DFT results

At the r²SCAN+rVV10 level, a vacuum-separated HfO₂ (110) slab containing 8 cation layers and constructed from the monoclinic structure (space group P21/c) (each face losing 2 O per 38 Å² and gaining 2 F for every O lost) (remark: not checked against measurements) shows a mean bond length of F bound to 1 cation (at the surface) of 1.89 Å, a mean Bader charge of F bound to 1 cation (at the surface) of -0.66 e, a mean bond length of F bound to 2 cations (at the surface) of 2.12 Å, a mean Bader charge of F bound to 2 cations (at the surface) of -0.75 e, a mean bond length of F bound to 3 cations (at the surface) of 2.23 Å and a mean Bader charge of F bound to 3 cations (at the surface) of -0.77 e.